First-principles data

Task: estimate the r²SCAN result for YNb4TcRu4 [R-3m].
Answer: magnetization M 0.0 Bohr magnetons per atom

Q: What does r²SCAN give for PtBa2K2 [P6_3/mmc]?
A: The magnetization M is 0.0 Bohr magnetons per atom.

Q: What does r²SCAN+rVV10 give for CdBiO2I [I4mm]?
A: The magnetization M is 0.0 Bohr magnetons per atom.

Task: estimate the HSE result for CuKSe [P6_3/mmc].
Answer: magnetization M 0.0 Bohr magnetons per atom

Task: estimate the r²SCAN result for AgNbMoO6 [P-1].
Answer: magnetization M 0.0 Bohr magnetons per atom

Task: estimate the r²SCAN+D4 result for Si2SeCl2 [Cmcm].
Answer: magnetization M 0.0 Bohr magnetons per atom

Task: estimate the GGA-PBEsol result for NiAs-type PtSb [P6_3/mmc].
Answer: magnetization M 0.0 Bohr magnetons per atom

Q: What does r²SCAN+rVV10 give for AgSbI4 [P2/c]?
A: The magnetization M is 0.0 Bohr magnetons per atom.

Task: estimate the r²SCAN+rVV10 result for defect chalcopyrite CdGa2Te4 [I-4].
Answer: magnetization M 0.0 Bohr magnetons per atom

Q: What does GGA-PBEsol give for Hf2GeP [P6_3/mmc]?
A: The magnetization M is 0.0 Bohr magnetons per atom.

Q: What does r²SCAN give for Ta3B2S2 [P-6m2]?
A: The magnetization M is 0.0 Bohr magnetons per atom.

Q: What does r²SCAN+rVV10 give for Nb2PdS6 [C2/m]?
A: The magnetization M is 0.0 Bohr magnetons per atom.